Simulation summary

Crystal	Symmetry	System	Method	Remark	Result
Cu	Fm-3m	ordered alloy with Au on 1 of 16 Cu sites, neutral Cu15Au cell of symmetry Im-3m, in tension along [110], other stresses relaxed	r2SCAN	-	tensile Cauchy stress σ at a strain of 1% 1.31 GPa; tensile Cauchy stress σ at a strain of 2.5% 2.89 GPa; tensile Cauchy stress σ at a strain of 5% 4.47 GPa; tensile Cauchy stress σ at a strain of 6.2% 4.79 GPa; tensile Cauchy stress σ at a strain of 7.5% 4.82 GPa; tensile Cauchy stress σ at a strain of 8.8% 4.71 GPa
titanium mononitride	Fm-3m, No. 225	ordered alloy formed by replacing 1 out of every 8 Ti atoms with Hf, neutral Ti7HfN8 cell of symmetry Fm-3m, in tension along [100], other stresses relaxed	PBEsol	-	tensile Cauchy stress σ at a strain of 1% 5.51 GPa; tensile Cauchy stress σ at a strain of 2.5% 12.7 GPa; tensile Cauchy stress σ at a strain of 5% 22.2 GPa; tensile Cauchy stress σ at a strain of 7.5% 29.0 GPa; tensile Cauchy stress σ at a strain of 10% 32.9 GPa; tensile Cauchy stress σ at a strain of 12.5% 34.4 GPa
silicon dioxide	P41212, No. 92	α-cristobalite, uniaxial tension along [001], other stresses relaxed	RPBE	past the first instability in r2SCAN	tensile Cauchy stress σ at a strain of 17.5% 13.3 GPa; tensile Cauchy stress σ at a strain of 20% 16.5 GPa; tensile Cauchy stress σ at a strain of 22.5% 20.0 GPa; tensile Cauchy stress σ at a strain of 25% 23.5 GPa; tensile Cauchy stress σ at a strain of 27.5% 27.3 GPa; tensile Cauchy stress σ at a strain of 30% 31.0 GPa
platinum dialuminide	Fm-3m, No. 225	CaF2-type, uniaxial tensile stress along [100] superimposed on a fixed hydrostatic pressure of 8 GPa, other stresses relaxed, stress and strain measured from the pressurized state	r2SCAN	-	tensile Cauchy stress σ at a strain of 1% 1.04 GPa; tensile Cauchy stress σ at a strain of 2.5% 2.46 GPa; tensile Cauchy stress σ at a strain of 5% 4.66 GPa; tensile Cauchy stress σ at a strain of 7.5% 6.69 GPa
tungsten disulphide	P63/mmc, No. 194	2H, uniaxial tensile stress along [2-1-10]	optB88-vdW	-	tensile Cauchy stress σ at a strain of 15% 17.8 GPa
ruthenium monosilicide	Pm-3m, No. 221	[221] tensile deformation with full transverse and shear relaxation	RPBE	past the first instability in r2SCAN	tensile Cauchy stress σ at a strain of 37.5% 19.0 GPa
niobium mononitride	Fm-3m, No. 225	[210] tensile deformation with full transverse and shear relaxation	r2SCAN	in r2SCAN the structure is unstable, or nearly so, even before it's strained	tensile Cauchy stress σ at a strain of 6.9% 14.0 GPa; tensile Cauchy stress σ at a strain of 7.5% 11.2 GPa
zinc telluride	F-43m, No. 216	[100] tensile deformation with full transverse and shear relaxation	RPBE	past the first instability in r2SCAN	tensile Cauchy stress σ at a strain of 30% 11.5 GPa; tensile Cauchy stress σ at a strain of 32.5% 12.0 GPa; tensile Cauchy stress σ at a strain of 35% 12.4 GPa; tensile Cauchy stress σ at a strain of 37.5% 12.7 GPa; tensile Cauchy stress σ at a strain of 40% 12.9 GPa; tensile Cauchy stress σ at a strain of 42.5% 12.9 GPa
equiatomic iron-cobalt	Pm-3m, No. 221	[110] tensile deformation with full transverse and shear relaxation	r2SCAN	-	tensile Cauchy stress σ at a strain of 1% 3.21 GPa; tensile Cauchy stress σ at a strain of 2.5% 7.77 GPa; tensile Cauchy stress σ at a strain of 5% 14.8 GPa; tensile Cauchy stress σ at a strain of 7.5% 21.1 GPa; tensile Cauchy stress σ at a strain of 10% 26.5 GPa; tensile Cauchy stress σ at a strain of 12.5% 31.1 GPa
ruthenium metal	P63/mmc, No. 194	ordered alloy formed by replacing 1 out of every 16 Ru atoms with Y, charge-neutral Ru15Y cell with P-6m2 symmetry, under [0001] uniaxial tensile stress, remaining stresses zero	RPBE	-	tensile Cauchy stress σ at a strain of 15% 25.6 GPa; tensile Cauchy stress σ at a strain of 17.5% 25.5 GPa; tensile Cauchy stress σ at a strain of 20% 24.8 GPa
disilicon dinitride oxide	Cmc21, No. 36	sinoite, cell setting a > b > c, stretched along [010] with the remaining stresses relaxed	RPBE	-	tensile Cauchy stress σ at a strain of 30% 45.5 GPa; tensile Cauchy stress σ at a strain of 32.5% 31.9 GPa
titanium trialuminide	I4/mmm, No. 139	D022 structure, [001] tensile loading, all other stress components relaxed to zero	PBEsol	-	tensile Cauchy stress σ at a strain of 15% 22.1 GPa; tensile Cauchy stress σ at a strain of 17.5% 23.8 GPa; tensile Cauchy stress σ at a strain of 20% 25.1 GPa
germanium monotelluride	R3m, No. 160	polar rhombohedral structure, uniaxial tension along [2-1-13], other stresses relaxed	PBEsol	-	tensile Cauchy stress σ at a strain of 1% 0.51 GPa; tensile Cauchy stress σ at a strain of 2.5% 1.17 GPa; tensile Cauchy stress σ at a strain of 5% 2.03 GPa; tensile Cauchy stress σ at a strain of 7.5% 2.63 GPa; tensile Cauchy stress σ at a strain of 10% 2.99 GPa; tensile Cauchy stress σ at a strain of 12.5% 3.18 GPa
titania	I41/amd, No. 141	anatase structure, uniaxial tension along [001], all other stress components relaxed	r2SCAN	-	tensile Cauchy stress σ at a strain of 15% 15.1 GPa
tungsten	Im-3m, No. 229	ordered alloy formed by replacing 1 out of every 16 W atoms with Os, charge-neutral W15Os cell with Pm-3m symmetry, uniaxial tensile loading along [100], all other stress components relaxed to zero	r2SCAN	-	tensile Cauchy stress σ at a strain of 1% 3.99 GPa; tensile Cauchy stress σ at a strain of 2.5% 9.51 GPa; tensile Cauchy stress σ at a strain of 5% 17.4 GPa; tensile Cauchy stress σ at a strain of 7.5% 23.5 GPa; tensile Cauchy stress σ at a strain of 10% 27.2 GPa; tensile Cauchy stress σ at a strain of 12.5% 28.6 GPa
gallium(III) phosphide	P63mc, No. 186	WZ, [0001] tension, other σij = 0	r2SCAN	-	tensile Cauchy stress σ at a strain of 15% 16.4 GPa; tensile Cauchy stress σ at a strain of 16.2% 16.2 GPa; tensile Cauchy stress σ at a strain of 17.5% 15.8 GPa
ZrN	Fm-3m	in tension along [210], other stresses relaxed	r2SCAN	-	tensile Cauchy stress σ at a strain of 15% 32.1 GPa; tensile Cauchy stress σ at a strain of 17.5% 31.8 GPa; tensile Cauchy stress σ at a strain of 20% 30.7 GPa
zinc(II) sulfide	P63mc, No. 186	WZ, [2-1-10] tension, other σij = 0	r2SCAN	-	tensile Cauchy stress σ at a strain of 15% 9.96 GPa; tensile Cauchy stress σ at a strain of 17.5% 10.7 GPa; tensile Cauchy stress σ at a strain of 20% 11.2 GPa; tensile Cauchy stress σ at a strain of 22.5% 11.5 GPa; tensile Cauchy stress σ at a strain of 25% 11.7 GPa; tensile Cauchy stress σ at a strain of 27.5% 11.6 GPa
table salt	Fm-3m, No. 225	[110] tensile deformation with full transverse and shear relaxation	RPBE	-	tensile Cauchy stress σ at a strain of 15% 2.98 GPa; tensile Cauchy stress σ at a strain of 15.6% 3.05 GPa; tensile Cauchy stress σ at a strain of 16.2% 3.10 GPa; tensile Cauchy stress σ at a strain of 16.9% 3.16 GPa; tensile Cauchy stress σ at a strain of 17.5% 3.21 GPa; tensile Cauchy stress σ at a strain of 18.1% 3.26 GPa
hafnium mononitride	Fm-3m, No. 225	[111] tensile deformation with full transverse and shear relaxation	RPBE	past the first instability in r2SCAN	tensile Cauchy stress σ at a strain of 35% 81.8 GPa; tensile Cauchy stress σ at a strain of 37.5% 84.1 GPa; tensile Cauchy stress σ at a strain of 40% 85.4 GPa; tensile Cauchy stress σ at a strain of 42.5% 86.1 GPa; tensile Cauchy stress σ at a strain of 45% 85.6 GPa; tensile Cauchy stress σ at a strain of 47.5% 84.3 GPa
boron phosphide	F-43m, No. 216	[100] tensile deformation with full transverse and shear relaxation	PBEsol	past the first instability in r2SCAN	tensile Cauchy stress σ at a strain of 30% 68.9 GPa; tensile Cauchy stress σ at a strain of 32.5% 69.9 GPa; tensile Cauchy stress σ at a strain of 35% 70.0 GPa; tensile Cauchy stress σ at a strain of 37.5% 68.7 GPa; tensile Cauchy stress σ at a strain of 40% 66.6 GPa
zirconium monocarbide	Fm-3m, No. 225	[111] tensile deformation with full transverse and shear relaxation	r2SCAN	past the first instability in r2SCAN	tensile Cauchy stress σ at a strain of 17.5% 59.9 GPa; tensile Cauchy stress σ at a strain of 20% 65.2 GPa; tensile Cauchy stress σ at a strain of 22.5% 69.7 GPa; tensile Cauchy stress σ at a strain of 25% 73.3 GPa; tensile Cauchy stress σ at a strain of 27.5% 76.2 GPa; tensile Cauchy stress σ at a strain of 30% 78.2 GPa
MoS2	P63/mmc	2H polytype, in tension along [10-10], other stresses relaxed	optB88-vdW	-	tensile Cauchy stress σ at a strain of 30% 23.4 GPa
gallium antimonide	F-43m, No. 216	constant hydrostatic P = −2 GPa, tension ∥ [100], other σij relaxed, σ and ε referenced to the state under P alone	RPBE	-	tensile Cauchy stress σ at a strain of 1% 0.49 GPa; tensile Cauchy stress σ at a strain of 2.5% 1.22 GPa; tensile Cauchy stress σ at a strain of 5% 2.41 GPa; tensile Cauchy stress σ at a strain of 7.5% 3.52 GPa; tensile Cauchy stress σ at a strain of 10% 4.57 GPa; tensile Cauchy stress σ at a strain of 12.5% 5.50 GPa